Computed values

Formula & Space group & System & Method & Remark & Result \\
\hline
CuF3 & R-3c & -2.4% biaxial strain in the (10-10) plane & r²SCAN & - & volume 11 Å³/atom \\
YNiSb & #216 & -1.2% biaxial strain in the (001) plane & PBEsol & doubtful & static permittivity 21 \\
Ga$_{2}$AlBN$_{4}$ & #156 & - & PBEsol & - & energy of formation -0.7 eV/atom \\
TiZr$_{4}$ & #87 & - & HSE06 & - & bulk modulus 94 GPa \\
RhCu & #166 & - & PBEsol & - & resistivity from phonons at 300 K (in the basal plane) 9.130 μΩ cm; resistivity from phonons at 300 K (along c) 9.390 μΩ cm; electron-phonon coupling constant λ 0.334; electrons' mean free path at 300 K 6.050 nm \\
V7Cr & I4/mmm & +1.5% biaxial strain in the (001) plane & PET-MAD-S 1.6 (machine-learned potential) & - & volume 13 Å³/atom \\
In$_{2}$PbGeTe$_{2}$ & #8 & +1% biaxial strain in the (001) plane & rVV10 & - & volume 37 Å³/atom \\
RuNiGe$_{2}$ & #225 & - & PET-OMat-S (machine-learned potential) & - & volume 14 Å³/atom \\
Zn$_{5}$S$_{2}$SeTe$_{2}$ & #8 & +1% biaxial strain in the (001) plane & PBEsol & without LO-TO splitting & top optical phonon 305 cm-1 \\
MnPtNi$_{4}$ & #65 & - & HSE06 & - & lowest optical phonon at the zone centre (negative if imaginary) 59.13 cm⁻¹ \\
Al2BP3 & I-4m2 & - & AM05 & - & mean electron mass 0.33 m_e \\
YNi3Mn2 & P6/mmm & - & HSE06 & - & energy of formation -0.3 eV/atom \\